First-principles data

[DFT (LDA)] tetragonal Mg3Au2In (1 0 1) surface in P4/mmm, #123, 12.5 Å thick layer: theoretical E_g = 0.0 eV
[DFT-PBEsol] orthorhombic IrAgGe2 (1 0 0) surface in Pmn2_1, #31, 5.5 Å thick layer: theoretical E_g = 0.0 eV